* Zr5Ge2Te (space group I4/mcm): r²SCAN formation energy -0.87 eV per atom
* Sc2AuGa3 (space group Pmm2): r²SCAN 4p-projected electron count per Ga site in the occupied bands 2.4, Ga 4p-band center vs. E_F (occupied states) -3.34 eV
* Cu2VGe (copper vanadium germanide) (space group P4/mmm): r²SCAN B_0 135 GPa
* Na2BaV2O7 (sodium barium vanadium oxide) (space group R32): r²SCAN 5p-projected electron count per Ba site in the occupied bands 6.0, occupied Ba 5p band centre relative to the VBM -9.77 eV, 3d-projected electron count per V site in the occupied bands 3.0, occupied V 3d band centre relative to the VBM -2.58 eV, 2p-projected electron count per O site in the occupied bands 4.9, occupied O 2p band centre relative to the VBM -1.52 eV